First-principles data

Heusler Cu2ZrAl by LAK (remark: not checked against measurements) → ballistic conductance per area (across the (001) plane) 0.558 ×10¹⁵ S/m², ballistic conductance per area (across the (110) plane) 0.598 ×10¹⁵ S/m², ballistic conductance per area (across the (111) plane) 0.636 ×10¹⁵ S/m², ballistic conductance per area (mean over all planes) 0.603 ×10¹⁵ S/m²